{"compound": "BCl3 adsorbed on bare AlN(10-10)", "system": "coverage 1.08 per nm², reacted: split into BCl2 (on Al and N) and Cl (on Al), 1 B-Cl bond opened", "method": "r2SCAN+rVV10", "remark": "not checked against measurements; other products may be lower", "energy of reactive adsorption from the gas phase, negative for exothermic adsorption [eV]": -3.95}